low-density amorphous InGaZnO₄ (5.24 g/cm³), O atom (bonded to 1 In, 1 Ga and 1 Zn; 3.47 Å from the defect) at an O vacancy holding two H (charge +2; as one H on metal and a hydroxyl; the missing O was bonded to 1 In, 1 Ga and 1 Zn; nearest metals Ga at 1.6 Å, Zn at 2.0 Å, Zn at 3.0 Å, In at 3.0 Å and In at 3.6 Å) | r2SCAN (remark: not checked against measurements; a learned potential made the glass; without the cell's charged background, about 0.2 eV higher per unit of positive charge; with the core hole its sign may differ) | initial-state O 1s binding-energy shift (relative to its element's mean in the defect-free film): 0.38 eV | initial-state O 1s binding-energy shift (relative to the same atom without the defect): 0.08 eV